ωB97M-V/SMD//B3LYP-D4 predicts that the aqueous oxidation of the Si-H bond of Si(OSiH3)(SiH3)2-H (a cluster model of silicon's native oxide) by H2O2 with HCl (3 further explicit waters, etchant at 1 mol/L, its parts already together, multistep oxidation) (remark: this method missed its lab check) has a gas-phase electronic contribution to the activation free energy at 25 °C of 81.9 kJ mol⁻¹, an implicit-solvent correction to the activation free energy at 25 °C of -10.6 kJ mol⁻¹, a zero-point energy contribution to the Gibbs free energy of activation at 25 °C of -6.9 kJ mol⁻¹, a thermal correction to ΔH‡ at 25 °C (ZPE not included) of 0.1 kJ mol⁻¹ and an entropic contribution (−TΔS‡) to the Gibbs free energy of activation at 25 °C of 53.9 kJ mol⁻¹.